Calculated properties

Compound	System	Theory	Remark	Mean Bader charge of the cations in cation layer 1, counted inward from the surface and averaged over the two faces [e]	Mean Bader charge of the cations in cation layer 2, counted inward from the surface and averaged over the two faces [e]	Mean Bader charge of the cations in cation layer 3, counted inward from the surface and averaged over the two faces [e]	Mean Bader charge of the cations in cation layer 4, counted inward from the surface and averaged over the two faces [e]
isolated slab with 8 metal-atom layers built from bulk P21/c HfO2 in the (011) orientation	1 NH3 adsorbed on each surface per 37 Å² cell	r2SCAN+rVV10	not checked against measurements	2.62	2.64	2.65	2.65